dissociation of gaseous Pt(CO)<sub>3</sub> into Pt(CO)<sub>2</sub> and CO
functional: r2SCAN-D4//ωB97X-D3(BJ)
remark: not checked against measurements
bond dissociation energy at 0 K: 1.23 eV

gas-phase dissociation SnMe2(iPr) → SnMe2 + iPr
functional: ωB97M-V//ωB97X-D3(BJ)
remark: not checked against measurements
bond dissociation energy at 0 K: 1.33 eV

the gas-phase dissociation PH(OMe) → PH + OCH3
functional: PBE0-D3(BJ)//ωB97X-D3(BJ)
remark: not checked against measurements
bond dissociation energy at 0 K: 3.20 eV

dissociation of gaseous ZrF<sub>2</sub>(OH) into ZrF<sub>2</sub> and OH
functional: CCSD(T)//ωB97X-D3(BJ)
remark: not checked against measurements; a ground state's spin is unsure
bond dissociation energy at 0 K: 5.82 eV

dissociation of gaseous TiCl<sub>4</sub>(PH<sub>3</sub>) into TiCl<sub>4</sub> and PH<sub>3</sub>
functional: ωB97M-V//ωB97X-D3(BJ)
remark: not checked against measurements
bond dissociation energy at 0 K: 0.12 eV

gas-phase dissociation Ti(OtBu)3 → Ti(OtBu)2 + OtBu
functional: r2SCAN-D4//ωB97X-D3(BJ)
remark: not checked against measurements
bond dissociation energy at 0 K: 4.72 eV

gas-phase dissociation Al(iBu)2 → Al(iBu) + iBu
functional: PBE0-D3(BJ)//ωB97X-D3(BJ)
remark: not checked against measurements
bond dissociation energy at 0 K: 1.86 eV

gas-phase dissociation AlMe3 → AlMe2 + CH3
functional: CCSD(T)//ωB97X-D3(BJ)
remark: not checked against measurements
bond dissociation energy at 0 K: 3.54 eV

the gas-phase dissociation Ti(NEtMe) → Ti + NEtMe
functional: ωB97M-V//ωB97X-D3(BJ)
remark: not checked against measurements; a ground state's spin is unsure
bond dissociation energy at 0 K: 2.65 eV

dissociation of gaseous FeCl<sub>2</sub>(CO)<sub>2</sub> into FeCl<sub>2</sub>(CO) and CO
functional: r2SCAN-D4//ωB97X-D3(BJ)
remark: not checked against measurements
bond dissociation energy at 0 K: 0.79 eV

removal of one chlorine atom from an isolated NiOCl molecule to leave NiO
functional: CCSD(T)//ωB97X-D3(BJ)
remark: not checked against measurements; some of this molecule's thresholds have a large triples correction
bond dissociation energy at 0 K: 3.54 eV

gas-phase dissociation ZrCp(NH2)2 → Zr(NH2)2 + Cp
functional: B2GP-PLYP-D3(BJ)//ωB97X-D3(BJ)
remark: not checked against measurements; a ground state's spin is unsure
bond dissociation energy at 0 K: 4.79 eV

dissociation of gaseous Rh(SiH<sub>3</sub>)(CO)<sub>2</sub> into Rh(CO)<sub>2</sub> and SiH<sub>3</sub>
functional: ωB97M-V//ωB97X-D3(BJ)
remark: not checked against measurements
bond dissociation energy at 0 K: 2.92 eV

removal of one oxygen atom from an isolated HNO<sub>3</sub> molecule to leave HONO, parent molecule: nitric acid
functional: PBE0-D3(BJ)//ωB97X-D3(BJ)
remark: not checked against measurements
bond dissociation energy at 0 K: 3.35 eV

reaction Li(O<sub>2</sub>CH)(g) → Li(g) + O<sub>2</sub>CH(g)
functional: PBE0-D3(BJ)//ωB97X-D3(BJ)
remark: not checked against measurements
bond dissociation energy at 0 K: 5.05 eV

gas-phase dissociation Ru(cod)(CO)2 → Ru(cod)(CO) + CO, cod: 1,5-cyclooctadiene
functional: PBE0-D3(BJ)//ωB97X-D3(BJ)
remark: not checked against measurements
bond dissociation energy at 0 K: 1.87 eV

gas-phase dissociation C5Me5H → C9H13 (SMILES CC1=C(C)C(C)=C(C)[CH]1) + CH3, parent molecule: pentamethylcyclopentadiene
functional: PBE0-D3(BJ)//ωB97X-D3(BJ)
remark: not checked against measurements
bond dissociation energy at 0 K: 2.76 eV

removal of one chlorine atom from an isolated SiHFCl<sub>2</sub> molecule to leave SiHFCl
functional: B2GP-PLYP-D3(BJ)//ωB97X-D3(BJ)
remark: not checked against measurements
bond dissociation energy at 0 K: 4.80 eV

the gas-phase dissociation GaMe(OH) → GaMe + OH
functional: CCSD(T)//ωB97X-D3(BJ)
remark: not checked against measurements
bond dissociation energy at 0 K: 2.90 eV

removal of one oxygen atom from an isolated VOCl molecule to leave VCl
functional: B2GP-PLYP-D3(BJ)//ωB97X-D3(BJ)
remark: not checked against measurements
bond dissociation energy at 0 K: 6.69 eV

the gas-phase dissociation Si(NHtBu)2 → Si(NHtBu) + NHtBu
functional: r2SCAN-D4//ωB97X-D3(BJ)
remark: not checked against measurements
bond dissociation energy at 0 K: 3.70 eV

gas-phase dissociation SiEtF → SiF + C2H5
functional: ωB97M-V//ωB97X-D3(BJ)
remark: not checked against measurements
bond dissociation energy at 0 K: 3.08 eV

the gas-phase dissociation MnCl(CO)5 → Mn(CO)5 + Cl
functional: PBE0-D3(BJ)//ωB97X-D3(BJ)
remark: not checked against measurements
bond dissociation energy at 0 K: 3.06 eV

the gas-phase dissociation ZnMe(NHtBu) → ZnMe + NHtBu
functional: ωB97M-V//ωB97X-D3(BJ)
remark: not checked against measurements
bond dissociation energy at 0 K: 3.38 eV

removal of one chlorine atom from an isolated Zr(SiH<sub>3</sub>)Cl<sub>3</sub> molecule to leave Zr(SiH<sub>3</sub>)Cl<sub>2</sub>
functional: PBE0-D3(BJ)//ωB97X-D3(BJ)
remark: not checked against measurements
bond dissociation energy at 0 K: 5.10 eV

gas-phase dissociation Hguan → (CH3)2CHNHC(N(CH3)2)NC(CH3)2 + H, parent molecule: N,N'-diisopropyl-N'',N''-dimethylguanidine
functional: ωB97M-V//ωB97X-D3(BJ)
remark: not checked against measurements
bond dissociation energy at 0 K: 3.76 eV

the gas-phase dissociation SiF(OH)2 → SiF(OH) + OH
functional: PBE0-D3(BJ)//ωB97X-D3(BJ)
remark: not checked against measurements
bond dissociation energy at 0 K: 3.43 eV

the gas-phase dissociation AlMe2Et → AlMeEt + CH3
functional: r2SCAN-D4//ωB97X-D3(BJ)
remark: not checked against measurements
bond dissociation energy at 0 K: 3.24 eV

the gas-phase dissociation WCl2Br3 → WCl2Br2 + Br
functional: B2GP-PLYP-D3(BJ)//ωB97X-D3(BJ)
remark: not checked against measurements
bond dissociation energy at 0 K: 2.29 eV

gas-phase dissociation HfCp2F → HfCpF + Cp
functional: ωB97M-V//ωB97X-D3(BJ)
remark: not checked against measurements; spin-contaminated
bond dissociation energy at 0 K: 4.46 eV

removal of one oxygen atom from an isolated NOI molecule to leave NI
functional: r2SCAN-D4//ωB97X-D3(BJ)
remark: not checked against measurements
bond dissociation energy at 0 K: 5.58 eV

removal of one chlorine atom from an isolated LaCl<sub>3</sub>(C<sub>2</sub>H<sub>4</sub>) molecule to leave LaCl<sub>2</sub>(C<sub>2</sub>H<sub>4</sub>)
functional: B2GP-PLYP-D3(BJ)//ωB97X-D3(BJ)
remark: not checked against measurements
bond dissociation energy at 0 K: 4.83 eV